CaZnPH [R-3m], (11-20) surface, 8.0 Å film / DFT-PBEsol / electron affinity 2.89 eV
Ba2ZnBi2 [Cmc21], (100) surface, 9.7 Å film / DFT-HSE06 / electron affinity 2.90 eV
BaCoTe2O8 (100) [No. 12], 4.2-Å-thick slab / r2SCAN+rVV10 / electron affinity 6.18 eV
LaAuZnAs2 [P3m1], (11-20) surface, 6.5 Å film / vdW-DF3-opt1 / electron affinity 3.73 eV
Sn2O3 [C2/m], sheet, 2 layers / HSE06+D3(BJ) / electron affinity 3.18 eV
MgY2GeO6 [R-3], (11-20) surface, 8.1 Å film / r2SCAN+rVV10 / electron affinity 2.71 eV
CsYSnCl6 (11-20) [No. 149], 14.3-Å-thick slab / DFT-PBEsol / electron affinity 2.69 eV
AgHg2AlS4 (100) [No. 121], 11.5-Å-thick slab / HISS / electron affinity 4.74 eV
ordered W0.5Mo0.5STe, selenium at the sulfur position (Se_S) (next to 1 Mo and 2 W) in a sheet, sublattice concentration 1/12 / HISS (remark: doubtful) / electron affinity 3.27 eV
Pb2SeO4F2 (110) [No. 15], 8.7-Å-thick slab / DFT-HSE06 / electron affinity 1.79 eV
Ca2AsH (100) [No. 129], 6.5-Å-thick slab / SCAN+rVV10 / electron affinity 1.70 eV
Ag2CdSiSe2Te2 (110) [No. 42], 15.1-Å-thick slab / DFT (LDA) / electron affinity 4.51 eV
Pb3Sn2S3Se2 [I4mm], (110) surface, 8.9 Å film / DFT-HSE06 / electron affinity 3.32 eV
TiHf2S6 [No. 162], 2D form, 1-layer-thick film / DFT-r2SCAN / electron affinity 5.46 eV
VNICl3 [No. 2], 2D form, 1-layer-thick film / rVV10 / electron affinity 5.60 eV
BaCuBiTe3 (010) [No. 11], 8.8-Å-thick slab / DFT-PBEsol / electron affinity 3.35 eV
Sc4N2Se3 (010) [No. 12], 3.7-Å-thick slab / HSEsol / electron affinity 3.18 eV
HfSn2S4Se2 [C2/m], sheet, 2 layers / BEEF-vdW / electron affinity 5.86 eV
KGeF2Cl [P21/m], (010) surface, 11.7 Å film / vdW-DF-C09 / electron affinity 2.38 eV
ordered Mg0.4Zn0.6S0.2Se0.8 (010) [No. 8], 4.0-Å-thick slab / HSEsol / electron affinity 3.04 eV
LiVSi2O6 [C2/c], (001) surface, 4.9 Å film / DFT-PBEsol / electron affinity 4.67 eV
MgPb2SSe2 [Imm2], (100) surface, 4.1 Å film / r2SCAN+SOC / electron affinity 2.94 eV
YWN3 (010) [No. 26], 17.7-Å-thick slab / DFT-HSE06 / electron affinity 3.17 eV
LiO2Cl [No. 138], 2D form, 2L / rev-vdW-DF2 / electron affinity 2.50 eV
ordered Mg0.2Zn0.8S0.8Te0.2 (11-20) [No. 160], 3.9-Å-thick slab / OFR2 / electron affinity 2.93 eV
CuIn2AsTe2 (100) [No. 119], 4.4-Å-thick slab / GAM / electron affinity 3.84 eV
ordered Hf0.8Zr0.2Se1.6Te0.4, 2D form / DFT-r2SCAN / electron affinity 4.94 eV
CoFCl [No. 11], 2D form, 2L / DFT-HSE06 / electron affinity 3.67 eV
Ag2GeSSe2 [Cmc21], (100) surface, 12.1 Å film / vdW-DF3-opt2 / electron affinity 4.85 eV
ordered ZnS0.4Se0.2Te0.4 (11-20) [No. 160], 4.0-Å-thick slab / DFT-r2SCAN / electron affinity 2.77 eV
BeAg2SnTe4 (100) [No. 121], 6.1-Å-thick slab / SOGGA / electron affinity 4.53 eV
BaAl2Te4 (100) [No. 125], 16.9-Å-thick slab / BEEF-vdW / electron affinity 3.87 eV